{"formula": "cubic PbVO3", "sg": "Pm-3m", "xc": "revPBE", "remark": "doubtful", "magnetic moment [μB per atom]": 0.14}
{"formula": "orthorhombic Li₂MnCl₄", "sg": "Fmmm", "xc": "PBEsol", "magnetic moment [μB per atom]": 0.00}
{"formula": "Fe2S3O12", "sg": "R-3", "case": "+2% biaxial strain in the (0001) plane", "xc": "PBEsol", "magnetic moment [μB per atom]": 0.59}
{"formula": "Zn2FeSi", "sg": "Fm-3m", "xc": "PBE", "remark": "not the ground state", "magnetic moment [μB per atom]": 0.50}
{"formula": "cubic Mn₃Ge", "sg": "Pm3̄m", "xc": "PBE", "magnetic moment [μB per atom]": 1.32, "measured": "Mn3Ge (D0_22, I4/mmm): saturation moment per atom = 0.23 μB (298 K, composition Mn3.4Ge)"}
{"formula": "rhombohedral TlCrS₂", "sg": "R3m", "xc": "PBE", "magnetic moment [μB per atom]": 0.70, "measured": "TlCrS2 (phase not stated): saturation moment per atom = 0.497 μB (powder, 3 K)"}
{"formula": "TaCo", "sg": "P-6m2", "xc": "PBE", "magnetic moment [μB per atom]": 0.47}
{"formula": "trigonal CoNiCu", "sg": "P3m1", "xc": "PBEsol", "magnetic moment [μB per atom]": 0.73}
{"formula": "orthorhombic Sr₄CuCrO₆", "sg": "Cmcm", "xc": "r2SCAN", "magnetic moment [μB per atom]": 0.00}
{"formula": "tetragonal Mn₂SSe", "sg": "P4mm", "xc": "rVV10", "magnetic moment [μB per atom]": 0.00}
{"formula": "GeCr2SiS6", "sg": "R3", "xc": "HSE06", "remark": "not the ground state", "magnetic moment [μB per atom]": 0.60}
{"formula": "rhombohedral RuBiFe₂O₆", "sg": "R3", "xc": "LDA", "magnetic moment [μB per atom]": 0.09}
{"formula": "monoclinic Li₂VGaO₄", "sg": "P2/m", "xc": "PBE", "magnetic moment [μB per atom]": 0.25}
{"formula": "orthorhombic IrMn", "sg": "Cmmm", "xc": "r²SCAN+rVV10", "remark": "not the ground state", "magnetic moment [μB per atom]": 2.10}
{"formula": "trigonal Co₃PdPt₂", "sg": "P3m1", "case": "on the lattice of Co3PdNi2", "xc": "revPBE", "magnetic moment [μB per atom]": 1.02}
{"formula": "trigonal CrSSe", "sg": "P3m1", "case": "+1% biaxial strain in the (0001) plane", "xc": "rev-vdW-DF2", "magnetic moment [μB per atom]": 0.72}